First-principles data

* rhombohedral RuRh intermetallic in R-3m: r2SCAN calculated energy band gap 0.0 eV
* monoclinic ordered Ge0.5Si0.5O2 in P21, N at the O position (site 1 of 4), 1/16 substitution: PBEsol cell length a 5.039 angstrom, b lattice parameter 5.040 angstrom, unit-cell edge length c 7.004 angstrom, ⟨d⟩ from the doped site to its 2 NNs 1.773 angstrom, per-atom volume change ΔV/V0 0.610 %
* monoclinic Si5C3Ge2 in Cm, B at the C position (site 2 of 3), doped with 11.1% boron: PBEsol (remark: doubtful) DOS within ~0.4 eV of EF 0.129 states/eV per atom
* monoclinic titanium platinum nickel silicide Ti2PtNiSi4 in Pm, Bi at the Si position (site 2 of 4), doped with 25% bismuth: PBE cell length a 5.629 angstrom, b lattice parameter 3.675 angstrom, unit-cell edge length c 6.476 angstrom, ⟨d⟩ from the doped site to its 9 NNs 2.942 angstrom, per-atom volume change ΔV/V0 12.59 %
* orthorhombic Al2ZnP2I2 in Fmm2, freestanding sheet, N = 2 layers: HSE06 (remark: doubtful: the k-points may have missed a band edge, or a crossing of bands) calculated energy band gap 1.8 eV
* tetragonal Co8FeSe3S5 in I4mm: PBE mean atomic volume 15 Å3/atom
* Cd3ZnSe2S2 in Pmm2: HSE06@PBE calculated energy band gap 1.6 eV
* tetragonal ordered K0.5Rb0.5H in P4/mmm: PBE mean atomic volume 26 Å3/atom
* hexagonal WSeTe in P63mc, freestanding sheet, number of layers: 1: r2SCAN (remark: doubtful) IP 5.5 eV
* orthorhombic MoMn intermetallic in Cmmm: PBE net magnetization 0.6 μB per atom
* monoclinic ordered Sr0.5Ca0.5ZrAl4 in Cm, neutral antisite Al on the Zr sublattice (next to 12 Al, 1 Sr and 3 Zr), 36-atom cell, chemical potentials of the pure elements: LDA (remark: doubtful: it includes the strain energy of another functional's geometry) E_f 2.0 eV
* vacancy-ordered double perovskite cesium hafnium chloride, (111) surface plane, 11.9-Å-thick slab: PBEsol E_vac − E_CBM 2.6 eV